DFT results

* bare W(110) vs. amorphous Si₃N₄ (4.3 nm⁻² NH₂, 4.3 nm⁻² NH), initial uptake of MoOF4 after the inhibitor acetic acid (100 Pa; a full layer wherever it stays), under 10 Pa of precursor: transition-state theory on r²SCAN+rVV10 (no better than guessing on published processes) (remark: this method missed its lab check on sticking probabilities; first steps on ideal surfaces, not a film's selectivity; one patch of a glass that a learned potential made; the limits are for a further step that takes 1 s or no time; the slab has a lower form; this approach missed its lab check on selectivity; uptake on Si3N4 is rough; uptake on W(110) is rough) lower limit of log10 of the uptake rate on W(110) over that on Si3N4 (250 °C) -7.6, upper limit of log10 of the uptake rate on W(110) over that on Si3N4 (250 °C) 3.9